Crystal & Case & Method & Remark & Electrostatic potential step ΔV (upper minus lower vacuum) [V] \\
\hline
ML AlTe (GaSe prototype) atop polar ML α-In2Se3 & 1×1 on 1×1 cells, the polar layer strained to fit, the polar layer's dipole towards GaSe-type AlTe, which lies on its fourfold side & HSE06-D3(BJ) on r2SCAN+rVV10 geometries & not checked against measurements & 1.453 \\
heterobilayer with SnSe2 on top of polar CuInP2Se6 & √3×√3 on 1×1 cells, rotated by 30°, the polar layer strained to fit, the polar layer's dipole towards SnSe2, which lies on its side with the Cu & HSE06-D3(BJ) on r2SCAN+rVV10 geometries & not checked against measurements & 0.276 \\
ML GaS/ML Ga2S3 vdW heterostructure (Ga2S3 in the polar α-In2Se3 phase) & 1×1 on 1×1 cells, the polar layer strained to fit, the polar layer's dipole away from GaS, which lies on its sixfold side & HSE06-D3(BJ) on r2SCAN+rVV10 geometries & not checked against measurements & -1.668 \\
ML MoS2/ML Ga2S3 vdW heterostructure (Ga2S3 in the polar α-In2Se3 phase) & 2×2 on √3×√3 cells, rotated by 30°, the polar layer strained to fit, the polar layer's dipole towards MoS2, which lies on its fourfold side & HSE06-D3(BJ) on r2SCAN+rVV10 geometries & not checked against measurements & 1.552 \\